Relaxed structures from a DFT study of these cases:
- a Ga vacancy with added 2 H near the interface of pseudomorphic Al0.25Ga0.75N on GaN(0001)
- a Ga vacancy near the interface of pseudomorphic Al0.25Ga0.75N on GaN(0001)

They can include metastable forms and reference structures, such as a clean host or a free molecule. Learned potentials proposed many of the starting structures, and made any amorphous part.

A periodic cell (Al20Ga139H2N160, charge -1), relaxed in r2SCAN:
321
Lattice="12.7344 0 0 0 11.0283 0 0 0 25.7721" pbc="T T T"
N -0.001 1.843 0.709
N 3.184 1.841 0.663
N 6.367 1.844 0.708
N 9.55 1.842 0.663
N 1.59 4.597 0.709
N 4.777 4.598 0.707
N 7.957 4.598 0.707
N 11.143 4.598 0.707
N -0.001 7.355 0.663
N 3.184 7.357 0.708
N 6.367 7.355 0.661
N 9.55 7.357 0.707
N 1.593 10.111 0.709
N 4.774 10.111 0.707
N 7.96 10.111 0.707
N 11.14 10.111 0.707
Ga 1.596 0.925 1.329
Ga 4.771 0.925 1.329
Ga 7.963 0.925 1.329
Ga 11.136 0.925 1.329
Ga 3.184 3.674 1.329
Ga 6.367 3.68 1.341
Ga 9.55 3.674 1.329
Ga 12.733 3.68 1.341
Ga 1.586 6.44 1.329
Ga 4.781 6.439 1.329
Ga 7.954 6.439 1.329
Ga 11.146 6.439 1.329
Ga 3.184 9.193 1.341
Ga 6.367 9.187 1.329
Ga 9.55 9.193 1.341
Ga 12.733 9.187 1.329
N 1.593 0.924 3.286
N 4.773 0.923 3.288
N 7.96 0.923 3.288
N 11.139 0.923 3.288
N 3.184 3.678 3.288
N 6.367 3.68 3.296
N 9.549 3.678 3.288
N 12.732 3.68 3.295
N 1.589 6.438 3.288
N 4.777 6.438 3.288
N 7.956 6.437 3.289
N 11.143 6.438 3.288
N 3.184 9.193 3.295
N 6.367 9.19 3.288
N 9.549 9.193 3.296
N 12.733 9.191 3.288
Ga -0.001 1.84 3.923
Ga 3.183 1.841 3.926
Ga 6.367 1.841 3.924
Ga 9.55 1.842 3.928
Ga 1.592 4.599 3.923
Ga 4.775 4.599 3.926
Ga 7.959 4.599 3.927
Ga 11.14 4.599 3.926
Ga 3.184 7.354 3.925
Ga 6.367 7.355 3.93
Ga 9.549 7.354 3.927
Ga 12.733 7.355 3.928
Ga 1.59 10.113 3.923
Ga 4.776 10.113 3.925
Ga 7.957 10.112 3.926
Ga 11.142 10.113 3.925
N -0.001 1.841 5.878
N 3.183 1.841 5.88
N 6.367 1.843 5.88
N 9.55 1.843 5.882
N 1.591 4.598 5.878
N 4.776 4.599 5.883
N 7.959 4.601 5.884
N 11.14 4.599 5.883
N 3.184 7.354 5.881
N 6.368 7.355 5.886
N 9.548 7.354 5.884
N 12.732 7.355 5.882
N 1.59 10.113 5.877
N 4.777 10.112 5.881
N 7.958 10.111 5.883
N 11.14 10.112 5.881
Ga 1.59 0.922 6.519
Ga 4.774 0.923 6.518
Ga 7.958 0.922 6.518
Ga 11.142 0.923 6.518
Ga -0.001 3.679 6.518
Ga 3.182 3.679 6.517
Ga 6.368 3.68 6.524
Ga 9.548 3.681 6.524
Ga 1.591 6.436 6.518
Ga 4.775 6.438 6.524
Ga 7.958 6.436 6.527
Ga 11.14 6.437 6.524
Ga 0 9.194 6.518
Ga 3.182 9.194 6.517
Ga 6.366 9.192 6.524
Ga 9.55 9.192 6.524
N 1.59 0.922 8.47
N 4.774 0.923 8.468
N 7.958 0.922 8.467
N 11.142 0.923 8.469
N -0.001 3.679 8.47
N 3.181 3.679 8.468
N 6.37 3.681 8.481
N 9.546 3.682 8.479
N 1.59 6.436 8.468
N 4.777 6.439 8.479
N 7.958 6.437 8.485
N 11.137 6.439 8.479
N 0 9.195 8.468
N 3.18 9.195 8.469
N 6.365 9.19 8.479
N 9.55 9.189 8.481
Ga 0 1.84 9.115
Ga 3.182 1.841 9.112
Ga 6.366 1.837 9.114
Ga 9.549 1.839 9.112
Ga 1.592 4.599 9.114
Ga 4.77 4.597 9.112
Ga 7.959 4.601 9.129
Ga 11.143 4.598 9.114
Ga 0.001 7.358 9.111
Ga 3.179 7.357 9.111
Ga 6.368 7.355 9.127
Ga 9.548 7.353 9.129
Ga 1.589 10.114 9.117
Ga 4.771 10.115 9.112
Ga 7.957 10.116 9.114
Ga 11.146 10.114 9.114
N 0 1.839 11.063
N 3.181 1.842 11.058
N 6.366 1.835 11.06
N 9.55 1.839 11.056
N 1.593 4.601 11.063
N 4.768 4.596 11.057
N 7.96 4.609 11.1
N 11.143 4.598 11.059
N 9.541 7.348 11.101
N 0 7.358 11.055
N 3.179 7.357 11.057
N 6.375 7.351 11.096
N 1.588 10.114 11.067
N 4.771 10.115 11.058
N 7.957 10.12 11.059
N 11.148 10.114 11.06
Ga 1.592 0.923 11.716
Ga 4.769 0.923 11.714
Ga 7.96 0.927 11.721
Ga 11.143 0.923 11.713
Ga 0.001 3.679 11.705
Ga 3.179 3.676 11.716
Ga 6.353 3.671 11.702
Ga 9.563 3.67 11.715
Ga 1.589 6.438 11.713
Ga 4.758 6.429 11.709
Ga 7.956 6.437 11.716
Ga 11.156 6.431 11.715
Ga -0.001 9.191 11.719
Ga 3.181 9.193 11.708
Ga 6.364 9.212 11.71
Ga 9.551 9.21 11.703
N 9.576 3.623 13.648
N 0.002 3.68 13.642
N 6.341 3.659 13.624
N 4.771 6.444 13.641
N 11.202 6.443 13.649
N 3.18 9.19 13.646
N 6.356 9.197 13.642
N 9.556 9.227 13.626
N 1.621 0.939 13.668
N 4.731 0.942 13.662
N 7.989 0.947 13.67
N 11.122 0.942 13.661
N 3.179 3.643 13.666
N 1.561 6.45 13.66
N -0.001 9.154 13.67
N 7.918 6.461 13.837
Ga 0.003 1.846 14.296
Al 3.178 1.845 14.282
Ga 6.352 1.83 14.307
Al 9.563 1.829 14.291
Ga 1.591 4.598 14.296
Ga 4.774 4.598 14.301
Ga 11.144 4.598 14.305
Al 0.014 7.35 14.291
Ga 3.17 7.352 14.311
Al 6.239 7.431 14.304
Ga 1.591 10.111 14.298
Ga 4.762 10.124 14.31
Ga 7.958 10.115 14.305
Ga 11.15 10.126 14.308
Ga 7.958 4.444 14.354
Ga 9.681 7.433 14.356
H 7.89 6.473 14.896
N 6.234 7.435 16.105
N 3.173 1.847 16.17
N 9.575 1.82 16.173
N 0.01 1.886 16.246
N 7.923 4.423 16.21
N 1.561 4.577 16.246
N 4.799 4.574 16.244
N 11.181 4.576 16.246
N 0.027 7.345 16.172
N 9.682 7.475 16.211
N 1.621 10.095 16.248
N 7.992 10.104 16.245
N 6.338 1.85 16.251
N 3.16 7.381 16.253
N 4.724 10.115 16.252
N 11.133 10.125 16.252
Ga 1.597 0.924 16.848
Ga 7.966 0.933 16.838
Ga 3.186 3.677 16.848
Al 6.386 3.682 16.833
Ga 9.522 3.692 16.834
Al 12.732 3.685 16.846
Ga 4.824 6.453 16.83
Ga 11.114 6.454 16.835
Ga 6.374 9.149 16.828
Al 3.186 9.183 16.84
Al 9.558 9.178 16.833
Ga 12.727 9.173 16.841
Ga 4.755 0.921 16.854
Ga 11.146 0.933 16.854
Ga 1.586 6.437 16.854
H 7.957 6.439 17.821
N 0.003 3.678 18.741
N 6.358 3.672 18.74
N 3.182 9.19 18.738
N 9.554 9.206 18.74
N 1.624 0.94 18.81
N 4.735 0.942 18.816
N 7.992 0.946 18.805
N 11.116 0.944 18.816
N 3.181 3.639 18.81
N 9.559 3.637 18.809
N 1.559 6.45 18.816
N 4.803 6.452 18.807
N 11.183 6.451 18.81
N 0.001 9.152 18.807
N 6.365 9.164 18.806
N 7.928 6.455 18.853
Ga 0.002 1.849 19.409
Al 3.182 1.842 19.408
Ga 6.365 1.846 19.4
Al 9.553 1.842 19.4
Ga 1.586 4.594 19.408
Ga 4.782 4.596 19.399
Ga 7.954 4.574 19.381
Ga 11.146 4.596 19.399
Al 0 7.351 19.403
Ga 3.185 7.356 19.399
Al 6.349 7.367 19.387
Ga 9.569 7.373 19.381
Ga 1.597 10.105 19.402
Ga 4.77 10.108 19.398
Ga 7.963 10.112 19.394
Ga 11.139 10.111 19.402
N 3.182 1.841 21.302
N 9.551 1.84 21.298
N 0.001 7.356 21.3
N 6.369 7.355 21.288
N 0.001 1.88 21.373
N 6.367 1.878 21.369
N 1.559 4.578 21.373
N 4.807 4.579 21.369
N 7.925 4.579 21.357
N 11.176 4.579 21.369
N 3.184 7.393 21.369
N 9.55 7.394 21.357
N 1.625 10.093 21.369
N 4.741 10.092 21.368
N 7.992 10.094 21.366
N 11.111 10.094 21.369
Ga 1.598 0.925 21.966
Ga 4.77 0.924 21.962
Ga 7.965 0.925 21.961
Ga 11.135 0.926 21.963
Ga 3.184 3.673 21.966
Al 6.368 3.68 21.96
Ga 9.549 3.673 21.957
Al 12.733 3.68 21.968
Ga 1.586 6.44 21.964
Ga 4.784 6.44 21.959
Ga 7.954 6.439 21.955
Ga 11.146 6.441 21.958
Ga 0 9.186 21.964
Al 3.184 9.193 21.965
Ga 6.368 9.185 21.957
Al 9.55 9.192 21.959
N 1.626 0.942 23.929
N 4.74 0.942 23.927
N 7.994 0.942 23.926
N 11.107 0.942 23.927
N 3.184 3.639 23.929
N 9.55 3.639 23.924
N -0.001 3.679 23.866
N 6.367 3.679 23.86
N 1.557 6.456 23.928
N 4.811 6.457 23.924
N 7.924 6.456 23.921
N 11.177 6.457 23.924
N 0 9.153 23.928
N 3.183 9.193 23.863
N 6.367 9.152 23.923
N 9.55 9.193 23.86
Ga -0.001 1.845 24.523
Al 3.184 1.841 24.533
Ga 6.367 1.846 24.521
Al 9.55 1.842 24.531
Ga 1.588 4.596 24.524
Ga 4.78 4.597 24.521
Ga 7.955 4.597 24.52
Ga 11.144 4.597 24.521
Al -0.001 7.355 24.532
Ga 3.184 7.359 24.521
Al 6.368 7.355 24.53
Ga 9.55 7.359 24.52
Ga 1.595 10.109 24.523
Ga 4.773 10.11 24.521
Ga 7.962 10.11 24.52
Ga 11.138 10.11 24.521

A periodic cell (Al20Ga139H2N160, charge +5), relaxed in r2SCAN:
321
Lattice="12.7344 0 0 0 11.0283 0 0 0 25.7721" pbc="T T T"
N 0.013 1.838 0.723
N 3.197 1.837 0.676
N 6.38 1.841 0.726
N 9.562 1.838 0.682
N 1.604 4.593 0.722
N 4.791 4.597 0.721
N 7.969 4.598 0.722
N 11.156 4.594 0.725
N 0.013 7.35 0.677
N 6.384 7.349 0.672
N 3.202 7.351 0.719
N 9.56 7.351 0.721
N 1.608 10.107 0.722
N 4.791 10.104 0.719
N 7.971 10.104 0.72
N 11.152 10.106 0.724
Ga 1.609 0.921 1.349
Ga 4.78 0.919 1.347
Ga 7.976 0.919 1.349
Ga 11.15 0.921 1.35
Ga 3.195 3.668 1.347
Ga 1.6 6.435 1.347
Ga 0.013 9.183 1.347
Ga 0.013 3.674 1.36
Ga 6.379 3.677 1.362
Ga 9.562 3.67 1.352
Ga 4.795 6.437 1.353
Ga 7.966 6.436 1.357
Ga 11.16 6.436 1.351
Ga 3.196 9.188 1.358
Ga 6.379 9.18 1.352
Ga 9.563 9.188 1.361
N 1.597 0.917 3.299
N 4.777 0.916 3.298
N 7.966 0.915 3.3
N 11.146 0.918 3.3
N 0.004 3.673 3.306
N 3.188 3.671 3.299
N 6.373 3.675 3.313
N 9.553 3.673 3.306
N 1.595 6.431 3.298
N 4.785 6.433 3.31
N 7.96 6.432 3.315
N 11.146 6.433 3.304
N 0.005 9.185 3.297
N 3.188 9.187 3.307
N 6.372 9.181 3.31
N 9.555 9.185 3.313
Ga 0.004 1.835 3.928
Ga 3.185 1.834 3.928
Ga 6.37 1.83 3.922
Ga 9.557 1.833 3.928
Ga 1.595 4.593 3.926
Ga 4.775 4.59 3.925
Ga 7.965 4.591 3.934
Ga 11.149 4.592 3.925
Ga 3.183 7.35 3.925
Ga 6.371 7.349 3.943
Ga 9.557 7.349 3.934
Ga 0.006 7.352 3.928
Ga 1.593 10.108 3.926
Ga 4.777 10.108 3.925
Ga 7.964 10.108 3.925
Ga 11.152 10.108 3.925
N 3.177 1.832 5.886
N 6.363 1.829 5.882
N 9.551 1.831 5.888
N 12.731 1.834 5.888
N 1.585 4.591 5.886
N 4.766 4.588 5.891
N 7.958 4.591 5.913
N 11.143 4.59 5.886
N 3.175 7.348 5.891
N 6.365 7.346 5.935
N 9.547 7.346 5.912
N 12.732 7.351 5.886
N 1.585 10.105 5.886
N 4.769 10.106 5.891
N 7.957 10.109 5.892
N 11.144 10.106 5.886
Ga 1.584 0.913 6.507
Ga 4.766 0.92 6.501
Ga 7.957 0.922 6.503
Ga 11.145 0.913 6.508
Ga 3.167 3.666 6.502
Ga 6.354 3.661 6.492
Ga 9.563 3.663 6.498
Ga 12.732 3.668 6.51
Ga 1.579 6.425 6.505
Ga 4.749 6.418 6.49
Ga 7.966 6.423 6.504
Ga 11.153 6.422 6.499
Ga 3.171 9.189 6.502
Ga 6.362 9.209 6.491
Ga 9.555 9.199 6.497
Ga 12.731 9.186 6.511
N 1.577 0.911 8.473
N 4.758 0.917 8.467
N 7.951 0.92 8.472
N 11.139 0.912 8.476
N 3.161 3.667 8.467
N 6.342 3.653 8.463
N 9.559 3.661 8.468
N 12.721 3.671 8.48
N 1.571 6.423 8.473
N 4.745 6.419 8.498
N 11.145 6.42 8.468
N 3.165 9.185 8.471
N 6.356 9.205 8.5
N 9.55 9.203 8.468
N 12.722 9.18 8.48
N 7.95 6.425 8.594
Ga 6.316 7.368 8.909
Ga 7.949 4.505 9.039
Ga 9.609 7.386 9.046
Ga 3.161 1.83 9.085
Ga 6.35 1.813 9.088
Ga 9.553 1.823 9.09
Ga 12.726 1.834 9.096
Ga 1.575 4.588 9.095
Ga 4.749 4.559 9.074
Ga 11.14 4.59 9.099
Ga 12.727 7.348 9.1
Ga 3.136 7.357 9.081
Ga 1.571 10.108 9.094
Ga 4.734 10.121 9.078
Ga 7.972 10.124 9.084
Ga 11.148 10.114 9.102
N 7.942 4.54 11.048
N 4.743 4.553 11.041
N 3.129 7.351 11.048
N 4.737 10.117 11.045
N 3.155 1.825 11.052
N 6.35 1.817 11.06
N 9.546 1.835 11.058
N 12.717 1.833 11.066
N 1.57 4.593 11.067
N 11.122 4.604 11.076
N 12.696 7.345 11.075
N 9.56 7.366 11.058
N 1.566 10.101 11.064
N 7.971 10.125 11.056
N 11.126 10.101 11.077
Ga 7.969 6.401 11.153
N 6.354 7.338 11.427
Ga 4.631 6.352 11.628
Ga 6.354 9.321 11.633
Ga 1.567 0.908 11.686
Ga 4.739 0.928 11.681
Ga 7.958 0.94 11.686
Ga 11.135 0.914 11.688
Ga 3.137 3.646 11.683
Ga 6.33 3.647 11.665
Ga 9.561 3.656 11.686
Ga 12.716 3.667 11.681
Ga 1.54 6.423 11.694
Ga 11.127 6.425 11.715
Ga 3.15 9.189 11.675
Ga 9.544 9.198 11.698
Ga 12.718 9.183 11.696
Al 6.312 7.356 13.415
N 6.333 3.655 13.621
N 12.705 3.677 13.644
N 4.731 6.417 13.637
N 3.164 9.178 13.635
N 6.351 9.196 13.644
N 1.601 0.925 13.657
N 4.719 0.924 13.654
N 7.979 0.936 13.663
N 11.102 0.926 13.659
N 3.156 3.629 13.657
N 9.538 3.634 13.656
N 1.515 6.445 13.669
N 11.099 6.46 13.719
N 12.716 9.144 13.669
N 9.526 9.17 13.678
N 7.805 6.465 14.14
Al 3.156 1.825 14.242
Al 9.553 1.82 14.25
Ga 4.744 4.574 14.238
Ga 3.141 7.347 14.243
Ga 4.745 10.101 14.243
Ga 6.338 1.808 14.253
Ga 12.724 1.833 14.265
Ga 7.933 4.483 14.26
Ga 1.567 4.587 14.263
Ga 11.125 4.587 14.284
Ga 9.524 7.375 14.339
Al 12.7 7.354 14.27
Ga 1.572 10.105 14.268
Ga 7.943 10.118 14.258
Ga 11.146 10.112 14.268
H 7.521 6.602 15.122
N 3.166 1.82 16.145
N 6.342 1.828 16.226
N 9.577 1.815 16.152
N 0.006 1.875 16.228
N 7.916 4.355 16.214
N 4.803 4.546 16.214
N 1.552 4.577 16.231
N 3.163 7.381 16.217
N 12.684 7.352 16.173
N 1.628 10.076 16.233
N 4.738 10.068 16.216
N 8.01 10.114 16.232
N 11.13 10.087 16.231
N 11.159 4.583 16.253
H 7.893 5.317 16.54
N 9.444 7.395 16.483
Ga 1.584 0.904 16.846
Ga 4.727 0.938 16.84
Ga 11.171 0.923 16.846
Ga 7.986 0.983 16.846
Ga 3.129 3.618 16.844
Al 6.321 3.597 16.845
Al 0.004 3.665 16.846
Ga 1.524 6.423 16.848
Al 3.173 9.182 16.849
Ga 9.598 3.614 16.851
Ga 4.465 6.24 16.931
Ga 11.188 6.391 16.936
Ga 0.012 9.185 16.862
Al 9.586 9.324 16.912
Ga 6.379 9.54 16.947
N 8.206 7.113 17.092
N 8.123 6.935 18.35
N 0.022 3.686 18.731
N 6.369 3.666 18.725
N 3.205 9.19 18.727
N 1.645 0.942 18.794
N 4.742 0.938 18.788
N 8.012 0.959 18.798
N 11.155 0.953 18.794
N 3.207 3.645 18.789
N 9.598 3.626 18.799
N 4.853 6.45 18.756
N 11.25 6.443 18.846
N 1.601 6.454 18.793
N 0.031 9.153 18.808
N 6.38 9.214 18.793
N 9.611 9.281 18.767
Al 6.347 7.425 19.335
Al 3.187 1.844 19.426
Ga 6.356 1.79 19.442
Al 9.608 1.8 19.434
Ga 0.038 1.859 19.432
Ga 1.605 4.594 19.432
Al 0.069 7.366 19.448
Ga 3.185 7.387 19.444
Ga 9.745 7.47 19.447
Ga 1.618 10.12 19.432
Ga 7.977 4.238 19.522
Ga 4.792 4.568 19.453
Ga 11.199 4.585 19.466
Ga 4.737 10.131 19.455
Ga 8.017 10.149 19.471
Ga 11.219 10.153 19.458
N 6.424 7.344 21.196
N 3.209 1.842 21.297
N 9.574 1.841 21.302
N 0.038 7.358 21.314
N 9.582 7.398 21.345
N 0.026 1.881 21.371
N 6.387 1.879 21.368
N 1.585 4.58 21.368
N 4.832 4.581 21.366
N 7.95 4.573 21.36
N 11.202 4.576 21.387
N 3.223 7.391 21.364
N 1.655 10.093 21.369
N 4.769 10.089 21.373
N 8.017 10.1 21.382
N 11.145 10.098 21.384
Ga 1.622 0.925 22
Ga 4.782 0.926 22.009
Ga 7.99 0.934 22.015
Ga 11.17 0.929 22.012
Al 0.034 3.674 22.005
Ga 3.197 3.666 22.003
Al 6.366 3.67 22.015
Ga 9.605 3.657 22.026
Ga 1.617 6.434 22.007
Ga 4.822 6.442 21.979
Ga 11.193 6.438 22.007
Ga 7.985 6.452 21.972
Ga 0.035 9.188 22.011
Al 3.205 9.193 22.002
Ga 6.395 9.18 21.983
Al 9.584 9.206 22.004
N 1.647 0.94 23.936
N 4.761 0.938 23.939
N 8.011 0.94 23.943
N 11.126 0.942 23.943
N 3.206 3.638 23.935
N 9.568 3.638 23.945
N 0.021 3.678 23.878
N 6.388 3.677 23.876
N 1.583 6.454 23.939
N 4.841 6.457 23.913
N 7.945 6.453 23.904
N 11.197 6.456 23.937
N 6.389 9.14 23.916
N 0.022 9.152 23.943
N 3.204 9.189 23.874
N 9.571 9.188 23.873
Ga 0.022 1.844 24.558
Al 3.201 1.838 24.562
Ga 6.384 1.841 24.563
Al 9.569 1.836 24.571
Ga 1.608 4.593 24.558
Ga 4.797 4.598 24.554
Ga 7.972 4.597 24.556
Ga 11.171 4.595 24.561
Al 0.023 7.355 24.563
Ga 3.209 7.358 24.551
Al 6.391 7.35 24.556
Ga 9.57 7.357 24.554
Ga 1.617 10.109 24.557
Ga 4.792 10.102 24.551
Ga 7.981 10.102 24.553
Ga 11.16 10.108 24.558

A periodic cell (Al20Ga139H2N160, charge +5), relaxed in r2SCAN:
321
Lattice="12.7344 0 0 0 11.0283 0 0 0 25.7721" pbc="T T T"
N 0.011 1.839 0.727
N 3.197 1.84 0.679
N 6.378 1.844 0.723
N 9.561 1.84 0.681
N 1.603 4.592 0.731
N 4.79 4.601 0.716
N 7.968 4.599 0.719
N 11.154 4.595 0.727
N 0.009 7.352 0.688
N 3.201 7.352 0.723
N 6.38 7.35 0.669
N 9.558 7.352 0.722
N 1.605 10.11 0.733
N 4.791 10.107 0.725
N 7.97 10.106 0.72
N 11.15 10.108 0.727
Ga 1.608 0.925 1.358
Ga 4.781 0.923 1.353
Ga 7.974 0.922 1.351
Ga 11.148 0.922 1.355
Ga 0.01 3.674 1.369
Ga 3.197 3.67 1.355
Ga 6.378 3.68 1.364
Ga 9.559 3.671 1.355
Ga 1.598 6.436 1.356
Ga 4.795 6.438 1.359
Ga 7.963 6.437 1.359
Ga 11.156 6.436 1.359
Ga 0.01 9.186 1.359
Ga 3.196 9.19 1.366
Ga 6.38 9.18 1.357
Ga 9.56 9.189 1.367
N 1.597 0.917 3.305
N 4.777 0.915 3.302
N 7.965 0.915 3.301
N 11.146 0.917 3.303
N 0.004 3.672 3.311
N 3.189 3.671 3.303
N 6.372 3.675 3.313
N 9.552 3.672 3.306
N 1.595 6.431 3.304
N 4.785 6.433 3.312
N 7.959 6.431 3.314
N 11.146 6.432 3.309
N 0.004 9.185 3.305
N 3.188 9.186 3.312
N 6.372 9.18 3.311
N 9.555 9.185 3.315
Ga 0.004 1.833 3.936
Ga 3.186 1.834 3.936
Ga 6.371 1.831 3.928
Ga 9.556 1.832 3.934
Ga 1.595 4.591 3.933
Ga 4.776 4.59 3.933
Ga 7.964 4.591 3.938
Ga 11.147 4.591 3.933
Ga 3.184 7.348 3.935
Ga 6.372 7.348 3.949
Ga 9.555 7.348 3.94
Ga 0.005 7.35 3.936
Ga 1.593 10.107 3.935
Ga 4.778 10.106 3.932
Ga 7.963 10.107 3.932
Ga 11.15 10.108 3.934
N 3.178 1.829 5.891
N 6.365 1.827 5.885
N 9.552 1.828 5.89
N 12.732 1.831 5.893
N 1.587 4.589 5.891
N 4.768 4.586 5.896
N 7.958 4.589 5.912
N 11.144 4.588 5.889
N 3.177 7.344 5.898
N 6.366 7.344 5.933
N 9.547 7.343 5.913
N 12.732 7.347 5.892
N 1.587 10.102 5.892
N 4.771 10.102 5.896
N 7.957 10.104 5.896
N 11.144 10.103 5.891
Ga 1.585 0.91 6.514
Ga 4.768 0.916 6.507
Ga 7.959 0.918 6.509
Ga 11.145 0.91 6.516
Ga 3.169 3.664 6.51
Ga 6.356 3.658 6.5
Ga 9.563 3.661 6.504
Ga 12.732 3.666 6.516
Ga 1.581 6.422 6.513
Ga 4.754 6.417 6.502
Ga 7.966 6.42 6.512
Ga 11.151 6.42 6.507
Ga 3.173 9.185 6.511
Ga 6.364 9.202 6.502
Ga 9.555 9.194 6.506
Ga 12.732 9.183 6.518
N 1.579 0.906 8.478
N 4.761 0.91 8.471
N 7.954 0.913 8.474
N 11.14 0.906 8.48
N 6.346 3.649 8.467
N 3.164 3.662 8.473
N 9.56 3.656 8.469
N 12.723 3.666 8.483
N 1.574 6.419 8.479
N 4.751 6.416 8.506
N 11.144 6.417 8.474
N 3.167 9.18 8.478
N 6.359 9.196 8.508
N 9.55 9.194 8.475
N 12.723 9.175 8.486
N 7.952 6.42 8.576
Ga 6.326 7.359 8.939
Ga 7.953 4.509 9.045
Ga 3.164 1.824 9.09
Ga 6.354 1.808 9.093
Ga 9.554 1.819 9.095
Ga 12.727 1.828 9.101
Ga 1.577 4.583 9.1
Ga 4.754 4.554 9.082
Ga 11.141 4.584 9.105
Ga 12.726 7.342 9.107
Ga 3.141 7.351 9.09
Ga 9.601 7.375 9.058
Ga 1.573 10.103 9.101
Ga 4.739 10.115 9.086
Ga 7.973 10.117 9.092
Ga 11.147 10.107 9.108
N 4.748 4.546 11.048
N 7.949 4.533 11.043
N 3.159 1.815 11.056
N 6.354 1.808 11.06
N 9.548 1.827 11.058
N 12.72 1.825 11.07
N 1.572 4.586 11.07
N 11.125 4.597 11.077
N 3.135 7.344 11.06
N 12.699 7.338 11.081
N 9.56 7.356 11.067
N 1.569 10.093 11.07
N 4.741 10.109 11.053
N 7.974 10.116 11.063
N 11.128 10.093 11.082
Ga 7.978 6.383 11.22
N 6.357 7.329 11.432
Ga 4.64 6.345 11.638
Ga 6.357 9.312 11.645
Ga 1.57 0.901 11.691
Ga 4.747 0.922 11.688
Ga 7.963 0.933 11.694
Ga 11.135 0.907 11.694
Ga 3.139 3.637 11.682
Ga 6.343 3.637 11.67
Ga 9.563 3.648 11.697
Ga 12.717 3.66 11.685
Ga 1.542 6.415 11.697
Ga 11.13 6.415 11.724
Ga 3.154 9.183 11.681
Ga 9.547 9.189 11.707
Ga 12.72 9.176 11.702
Al 6.321 7.349 13.443
N 6.347 3.641 13.609
N 9.552 3.621 13.649
N 12.711 3.669 13.646
N 3.167 9.171 13.646
N 1.604 0.915 13.663
N 4.723 0.917 13.661
N 7.985 0.928 13.667
N 11.106 0.915 13.663
N 3.153 3.615 13.653
N 1.517 6.437 13.677
N 4.735 6.406 13.658
N 11.102 6.452 13.724
N 12.718 9.136 13.675
N 6.351 9.191 13.653
N 9.53 9.158 13.685
N 7.811 6.456 14.124
Al 3.16 1.813 14.242
Ga 4.759 4.538 14.213
Ga 3.139 7.339 14.236
Ga 6.348 1.806 14.264
Al 9.558 1.819 14.26
Ga 12.724 1.826 14.265
Ga 7.947 4.453 14.341
Ga 1.569 4.575 14.262
Ga 11.123 4.575 14.287
Al 12.696 7.345 14.272
Ga 9.513 7.356 14.346
Ga 1.571 10.097 14.27
Ga 4.75 10.098 14.25
Ga 7.95 10.112 14.26
Ga 11.145 10.103 14.273
H 7.565 6.48 15.13
N 3.167 1.806 16.148
N 6.341 1.818 16.234
N 9.595 1.812 16.158
N 0.011 1.866 16.231
N 7.926 4.406 16.218
N 4.806 4.487 16.183
N 1.558 4.569 16.239
N 12.691 7.345 16.179
N 3.181 7.364 16.234
N 1.631 10.064 16.243
N 4.739 10.054 16.232
N 8.019 10.109 16.234
N 11.132 10.075 16.238
N 11.171 4.572 16.252
N 9.448 7.37 16.48
Ga 1.585 0.902 16.834
Ga 4.739 0.939 16.841
Ga 11.165 0.923 16.843
Ga 7.996 0.996 16.833
Ga 3.141 3.608 16.83
Al 6.407 3.635 16.811
Ga 9.531 3.67 16.82
Al 12.731 3.658 16.842
Ga 4.539 6.207 16.781
Ga 1.528 6.412 16.83
Al 3.176 9.172 16.841
Ga 11.175 6.373 16.916
Ga 0.008 9.177 16.858
Al 9.584 9.304 16.908
Ga 6.393 9.535 16.941
N 8.224 7.052 17.089
N 8.18 6.883 18.362
N 5.125 6.385 18.59
N 0.025 3.688 18.733
N 6.374 3.652 18.717
N 3.192 9.195 18.738
N 4.741 0.926 18.796
N 1.643 0.964 18.791
N 8.017 0.96 18.794
N 11.158 0.953 18.798
N 9.604 3.623 18.795
N 3.209 3.658 18.786
N 1.533 6.446 18.793
N 11.23 6.427 18.835
N 0.029 9.152 18.817
N 6.391 9.208 18.794
N 9.614 9.278 18.768
H 4.482 7.135 18.854
Al 6.542 7.424 19.315
Al 3.195 1.848 19.424
Ga 6.366 1.793 19.427
Al 9.607 1.812 19.422
Ga 0.026 1.869 19.431
Ga 4.813 4.529 19.434
Ga 1.599 4.579 19.44
Al 12.717 7.361 19.445
Ga 9.745 7.463 19.44
Ga 1.577 10.182 19.436
Ga 7.987 4.272 19.476
Ga 11.186 4.573 19.456
Ga 4.758 10.123 19.467
Ga 8.029 10.164 19.465
Ga 11.206 10.161 19.457
Ga 2.758 7.587 19.616
N 6.432 7.348 21.177
N 3.209 1.849 21.298
N 9.574 1.842 21.298
N 4.828 4.597 21.344
N 7.949 4.582 21.337
N 0.034 7.361 21.314
N 9.58 7.402 21.344
N 0.024 1.883 21.372
N 6.386 1.884 21.362
N 1.581 4.582 21.375
N 11.201 4.579 21.386
N 3.19 7.409 21.412
N 1.654 10.1 21.372
N 4.768 10.09 21.383
N 8.018 10.104 21.379
N 11.144 10.101 21.387
Ga 1.62 0.94 22.008
Ga 4.788 0.937 22.009
Ga 7.989 0.94 22.011
Ga 11.164 0.933 22.012
Al 0.024 3.673 22.009
Ga 3.198 3.673 22.003
Al 6.374 3.678 21.997
Ga 9.597 3.66 22.014
Ga 4.834 6.449 21.959
Ga 7.99 6.446 21.975
Ga 11.179 6.435 22.012
Ga 0.027 9.194 22.02
Al 3.207 9.231 22.043
Ga 6.402 9.184 21.983
Al 9.582 9.209 22.004
Ga 1.578 6.412 22.056
N 1.645 0.945 23.94
N 4.761 0.942 23.939
N 8.009 0.944 23.94
N 11.124 0.945 23.944
N 3.206 3.643 23.934
N 9.564 3.641 23.938
N 0.019 3.681 23.882
N 6.385 3.684 23.862
N 4.836 6.467 23.894
N 7.942 6.456 23.903
N 11.194 6.459 23.939
N 6.387 9.144 23.915
N 0.021 9.155 23.949
N 3.202 9.2 23.897
N 9.569 9.191 23.873
N 1.574 6.454 23.965
Ga 0.017 1.847 24.564
Al 3.202 1.842 24.567
Ga 6.384 1.849 24.56
Al 9.567 1.84 24.57
Ga 1.605 4.587 24.573
Ga 4.798 4.604 24.55
Ga 7.97 4.598 24.555
Ga 11.166 4.596 24.564
Al 0.013 7.36 24.58
Ga 3.209 7.362 24.561
Al 6.388 7.354 24.555
Ga 9.566 7.362 24.558
Ga 1.61 10.117 24.573
Ga 4.798 10.111 24.562
Ga 7.981 10.107 24.554
Ga 11.155 10.112 24.563
